According to ωB97X-D3(BJ), gaseous Si2H5(NiPr2)⁺ (doublet, cation of: (diisopropylamino)disilane) has a C–H bond length of 1.100 angstrom, a r(C–C) of 1.534 angstrom, a C-N bond length (min.) of 1.462 angstrom, a longest bonded C–N distance of 1.467 angstrom, a Si–N bond length of 1.816 angstrom and a Si-H bond length (min.) of 1.475 angstrom.

At the ωB97X-D3(BJ) level, gaseous C4H2⁻ (doublet, anion of: butadiyne) (remark: the ion is at best metastable) shows a C–H bond length of 1.087 angstrom, a minimum bond length d$_{min}$(C–C) of 1.265 angstrom and a longest C–C bond distance of 1.337 angstrom.